Simulation summary

r2SCAN meta-GGA gives tetragonal C$_2$Y ([110] axis strained uniaxially by -1%) a mean transverse strain of 0.132 %.
r2SCAN meta-GGA gives InAlS3 (R3c) (-3% uniaxial strain along [0001]) a mean transverse strain of 0.690 %.
HSE06 hybrid DFT predicts that AlBGa$_3$P$_5$ (R3m) ([11$\bar{2}$0] axis strained uniaxially by -1.5%) has a mean transverse strain of 0.332 %.
r2SCAN meta-GGA predicts that ordered Mg$_{0.5}$Zn$_{0.5}$S$_{0.25}$Se$_{0.75}$ (P3m1) ([11$\bar{2}$0] axis strained uniaxially by -2%) has a mean transverse strain of 0.606 %.